## intermediate in the gas-phase exchange of ligands between RhHCl2 and BH3 to give RhH2Cl and BH2Cl, triplet, with both the old and the new bonds, off the path
ωB97X-D3(BJ) results
total spin population on the atoms of the first reactant: 1.80